DFT results

BaLiTeF in P4/nmm was studied in r2SCAN+rVV10, where its net magnetization equals 0.00 μ_B/atom.
Within r2SCAN meta-GGA, LiLaBi2 intermetallic in P4/nmm is found to have a net magnetization of 0.00 μ_B/atom.
MgMo3S4 in P1 was studied in r2SCAN meta-GGA, where its net magnetization equals 0.00 μ_B/atom.
Within r2SCAN+rVV10, KNa2H3 (potassium sodium hydride) in C2/m is found to have a net magnetization of 0.00 μ_B/atom.
Within r2SCAN meta-GGA, CaRhN in P42/mmc is found to have a net magnetization of 0.00 μ_B/atom.
AgTh3AsO5 in P4/nmm was studied in r2SCAN meta-GGA, where its net magnetization equals 0.00 μ_B/atom.
Cu3Sb in Cmcm was studied in DFT (PBEsol), where its net magnetization equals 0.00 μ_B/atom.
Within r2SCAN meta-GGA, SrSn3 intermetallic in R3m is found to have a net magnetization of 0.00 μ_B/atom.